First-principles data

Zn2HgCdSe4 (P3m1), biaxially strained by +1% in the (11-20) plane by Stillinger-Weber (force field) -> ΔE vs. the undeformed cell 1.610 meV/atom, avg. in-plane stress (+ = tension) 1.014 GPa
GeTiO3 (P4mm) by PBEsol -> ρ 4.537 g/cc, mean distance to the closest neighbouring atom 1.901 Å, unit cell dimension a 3.715 Å, c-axis lattice parameter 4.470 Å, average distance from the Ge site to its 8 nearest neighbors 2.498 Å
ZnSn2S2Se (P3m1) by PBE (remark: without LO-TO splitting) -> highest Γ-point phonon frequency 327 cm-1
NiCa2H4 (Cmmm) by PET-OMat-S (machine-learned potential) -> V/N 12.6 Å3/atom
InB2N2As (Cm) by PBEsol -> average distance from the As site to its 2 nearest neighbors 1.973 Å
NbTa2TiO8 (Immm) by r2SCAN -> largest O–ligand distance in the first coordination shell 2.059 Å
SiO2 (P6_222), biaxially strained by +1.2% in the (0001) plane by LDA -> electron effective mass m* 0.71 m_e [experiment: SiO2 (amorphous): electron mass = 0.5 m_e (film, tunnelling effective mass, thermally grown thin oxide, Fowler-Nordheim tunnelling)]
ZrNbRe2 (C2/m) by r2SCAN -> V/N 16.8 Å3/atom